DFT results

Formula & Case & Method & Remark & Transition level above valence band of monoclinic HfO2 (+4/+2) [eV] \\
\hline
complex of one oxygen vacancy and 2 hydrogen atoms near the m-HfO$_2$(001)/a-SiO$_2$ interface & d$_{int}$ = 2.0 Å (in a-SiO$_2$, from interface #1) & HSE06 & one site in one model; the passivant doesn't stay bonded at the defect; this method missed its lab check & 2.44 \\